Simulation summary

Calculations on CsCd4As3 (space group R-3m) with PBEsol yield a density of states within about 0.2 eV of the Fermi level of 0.045 states/eV per atom.
With LDA, we obtain for the (100) surface of Zr4PtZn (space group C2/m) (16.3 Å film) a density of states within about 0.2 eV of the Fermi level of 1.119 states/eV per atom.
Calculations on the α-W (111) surface (7.3 Å thick) with optB86b-vdW yield a density of states within about 0.2 eV of the Fermi level of 0.915 states/eV per atom.
Calculations on the NiCuAl<sub>2</sub> (110) surface (space group No. 123) (4.1 Å thick) with PBEsol yield a density of states within about 0.2 eV of the Fermi level of 0.351 states/eV per atom.
Calculations on the B11 TiAg (100) surface (space group No. 129) (7.2 Å thick) with PBEsol yield a density of states within about 0.2 eV of the Fermi level of 0.925 states/eV per atom.
Calculations on the fcc Au (110) surface (22.9 Å thick) with PBE yield a density of states within about 0.2 eV of the Fermi level of 0.305 states/eV per atom.
Calculations on the (010) surface of Ta2NbCN2 (space group Amm2) (4.6 Å film) with BLYP yield a density of states within about 0.2 eV of the Fermi level of 1.116 states/eV per atom.
With PBE, we obtain for CsCl-type RuSi (space group No. 221) a density of states within about 0.2 eV of the Fermi level of 0.118 states/eV per atom.
Calculations on the CoNiGeSi (010) surface (space group No. 11) (4.9 Å thick) with PBEsol yield a density of states within about 0.2 eV of the Fermi level of 0.637 states/eV per atom.
Calculations on the fluorite-type PtSn<sub>2</sub> (111) surface (14.9 Å thick) with PBEsol yield a density of states within about 0.2 eV of the Fermi level of 0.458 states/eV per atom.
With PBEsol, we obtain for the MoP (11-20) surface (space group No. 187) (8.0 Å thick) a density of states within about 0.2 eV of the Fermi level of 0.911 states/eV per atom.
Calculations on the (110) surface of TiTaRu2 (space group P4/mmm) (6.5 Å film) with PBE (remark: doubtful) yield a density of states within about 0.2 eV of the Fermi level of 0.780 states/eV per atom.
Calculations on the rock-salt InN (001) surface (space group No. 225) (9.4 Å thick) with PBE+D3 (remark: doubtful) yield a density of states within about 0.2 eV of the Fermi level of 0.086 states/eV per atom.
With r2SCAN, we obtain for the W<sub>2</sub>Ag (11-20) surface (space group No. 164) (4.6 Å thick) a density of states within about 0.2 eV of the Fermi level of 0.897 states/eV per atom.
With PBE+D3(BJ), we obtain for a sheet of 6R-TaSe<sub>2</sub> (3L) a density of states within about 0.2 eV of the Fermi level of 0.603 states/eV per atom.
With PBE, we obtain for tetragonal SnO a density of states within about 0.2 eV of the Fermi level of 0.041 states/eV per atom.
Calculations on the FeRh<sub>2</sub>Ni (11-20) surface (space group No. 187) (5.2 Å thick) with PBEsol (remark: doubtful) yield a density of states within about 0.2 eV of the Fermi level of 2.295 states/eV per atom.
Calculations on rock-salt TiN (space group No. 225) with LDA yield a density of states within about 0.2 eV of the Fermi level of 0.403 states/eV per atom and a mean Fermi velocity of 7.313 10⁵ m/s.
Calculations on a (010) film of Ni4GeSi (about 10 Å thick (on the ordered crystal's own axes), with Sn for the outermost Ge) with LDA yield a density of states within about 0.2 eV of the Fermi level of 0.627 states/eV per atom.
With PBEsol, we obtain for the In (100) surface (space group No. 139) (16.8 Å thick) a density of states within about 0.2 eV of the Fermi level of 0.401 states/eV per atom.
With LDA, we obtain for the BaCoNiAs<sub>2</sub> (100) surface (space group No. 119) (7.9 Å thick) a density of states within about 0.2 eV of the Fermi level of 0.697 states/eV per atom.
With PBEsol, we obtain for FeCu4Al5 (space group P4/mmm) a density of states within about 0.2 eV of the Fermi level of 0.246 states/eV per atom, a shear modulus (Hill average) of 58.94 GPa, a Young's modulus (Hill average) of 155.5 GPa, an elastic constant C11 of 188.3 GPa, an elastic constant C12 of 120.7 GPa and an elastic constant C13 of 125.6 GPa.
Calculations on the Ti<sub>2</sub>Co<sub>4</sub>AgAl (100) surface (space group No. 65) (9.1 Å thick) with PBE yield a density of states within about 0.2 eV of the Fermi level of 0.667 states/eV per atom.
Calculations on the Cu<sub>2</sub>GeSe<sub>4</sub> (101) surface (space group No. 121) (14.3 Å thick) with PBE yield a density of states within about 0.2 eV of the Fermi level of 0.660 states/eV per atom.
Calculations on HfZrSe<sub>2</sub>Te<sub>2</sub> (space group No. 10) with r2SCAN yield a density of states within about 0.2 eV of the Fermi level of 0.080 states/eV per atom.
With PBE, we obtain for the (110) surface of HfTiN2 (space group P4/mmm) (4.4 Å film) (remark: doubtful: the k-mesh, or the interpolation on it, may be too coarse) a density of states within about 0.2 eV of the Fermi level of 0.538 states/eV per atom.
Calculations on the (001) surface of tetragonal WSi2 (space group I4/mmm) (7.9 Å film) with PBEsol yield a density of states within about 0.2 eV of the Fermi level of 0.634 states/eV per atom.
With PBE, we obtain for the (0001) surface of corundum-type Ti2O3 (space group R-3c) (4.6 Å film) a density of states within about 0.2 eV of the Fermi level of 0.634 states/eV per atom.
With LDA, we obtain for the ZrTiSi<sub>4</sub> (010) surface (space group No. 38) (3.6 Å thick) a density of states within about 0.2 eV of the Fermi level of 0.958 states/eV per atom.
Calculations on AlCu (space group No. 166) with PBEsol yield a density of states within about 0.2 eV of the Fermi level of 0.328 states/eV per atom and a mean Fermi velocity of 9.187 10⁵ m/s.
With LDA, we obtain for the tetragonal Pt<sub>2</sub>Si (101) surface (9.9 Å thick) a density of states within about 0.2 eV of the Fermi level of 0.314 states/eV per atom.
Calculations on the α′-Ag<sub>3</sub>In (111) surface (9.6 Å thick) with PBEsol yield a density of states within about 0.2 eV of the Fermi level of 0.391 states/eV per atom.